DFT results

When the aluminum zirconium oxide Al2Zr2O7 [Fd-3m] is calculated with r²SCAN, the mean atomic volume is 11.0 A^3/atom.